Computed values

Boltzmann equation in r2SCAN run on monoclinic Cs5KTi2O7 [Pc] finished: mean width of the phonons, as a share of their frequency, at 300 K by the Boltzmann equation in r2SCAN = 17.75 %